Computed values

Y2GeS [I41/amd] by DFT-r2SCAN -> unscreened Drude plasma frequency ħω_p 1.97 eV, lowest plasmon energy 16.63 eV, opaque-surface solar absorptance α_sol 60 %, daylight transmission at 10 nm thickness 42 %, hyperbolic bandwidth 0.00 eV, average interband dielectric loss factor ε″ over the 800–2500 nm band 15
SrRh2Sn2 [P4/nmm] by DFT-r2SCAN -> unscreened Drude plasma frequency ħω_p 3.67 eV, smallest principal Drude plasma energy ħω_p 2.41 eV, lowest plasmon energy 12.13 eV, plasmonic FOM (−Re ε/Im ε) at 633 nm 0.49, opaque-surface solar absorptance α_sol 37 %, daylight transmission at 10 nm thickness 37 %